{"compound": "AsLu₂O₈P", "space_group": "I-4m2", "method": "B3PW91", "remark": "doubtful: it includes the strain energy of another functional's geometry", "excess enthalpy over a mechanical mixture of I41/amd LuPO₄ and I41/amd LuAsO₄ [meV atom⁻¹]": 5.844}